Calculated properties

crystal; symmetry; case; theory; remark; ΔEf [eV atom⁻¹]; experiment
AsMg2RbSe; I-4m2; -; LDA; -; -0.74; -
rock-salt VC; Fm-3m; -; SCAN; -; -0.52; formation enthalpy = -100.9 kJ/mol (NaCl type)
AuMnSb; P4/nmm; -; PET-OMat-S (machine-learned potential); -; 0.19; -
Be3S3SeZn; R3m; -; PET-OMat-S (machine-learned potential); -; -0.89; -
MoN3NbTi; Imm2; -; PET-OMat-S (machine-learned potential); -; -0.98; -
Janus SSeSn; P3m1; -; optB88-vdW; -; -0.44; -
KTiZr2O6; Amm2; -; SevenNet-0 (machine-learned potential); -; -2.81; -
Mg4O8SnTi; P2/m; -; r2SCAN; -; -2.83; -
MoSnS4; P2/m; -; vdW-DF; -; -0.59; -
MoS3SeTi; P3m1; -; LDA; doubtful: it includes the strain energy of another functional's geometry; -1.10; -
Ca6GeSr; P4/mmm; -; LDA; -; -0.16; -
Co3Mo3Ta2; Amm2; -; PBE; -; 0.17; -
Na4Li3Mn5O12; C2/m; -; PBE+U; -; -2.03; -
GeO2Zn; P4mm; -; rev-vdW-DF2; -; -1.14; -
Ge2HfO8Zr; C222; -; PBE; -; -2.42; -
Cd3P2; Ia-3; -; RPBE; doubtful: it includes the strain energy of another functional's geometry; -0.07; Cd3P2 (P42/nmc): formation enthalpy = -24 kcal/mol
rocksalt BaSe; -; -; PW91; -; -2.09; formation enthalpy = -89 kcal/mol, or -1.93 eV/atom (298.15 K)
2H-GaP; -; -; LDA; doubtful: it includes the strain energy of another functional's geometry; -0.38; GaP (sphalerite, F-43m): formation enthalpy = -24.4 kcal/mol, or -0.529 eV/atom (298 K, dissociation pressure)
CInMn3; Pm-3m; FM spin arrangement; PBEsol; -; -0.05; -
ordered CdS0.6Se0.4; I-4m2; -; PET-OMAD-S (machine-learned potential); -; -0.60; -
As2BaPd2; P4/mmm; -; MS2; doubtful: it includes the strain energy of another functional's geometry; -0.78; -
BiO6PbSb; P312; -; PBE; -; -1.15; -
B2 NbRu; -; -; PBEsol; -; -0.15; -
WReS3Se; P3m1; -; PBE; doubtful: it includes the strain energy of another functional's geometry; -0.50; -
CdPt7; Fm-3m; -; PBEsol; -; -0.11; -
Co2Si; P63/mmc; -; PET-OMat-S (machine-learned potential); -; -0.37; Co2Si (Pnma): formation enthalpy = -115 kJ/mol (298 K)
CCo2Mo3; P4_132; -; PBE; -; 0.00; -
C3MoTaW; R3; -; r2SCAN; doubtful: it includes the strain energy of another functional's geometry; -0.23; -
MnPtNi6; P4/mmm; -; PBE; -; -0.08; -
AsB4In2N5; Cm; -; PBE; doubtful: it includes the strain energy of another functional's geometry; -0.39; -
Bi2GeSb2Te7; P3m1; -; rev-vdW-DF2; -; -0.16; -
CdCuS2; P3m1; -; PBEsol; -; -0.32; -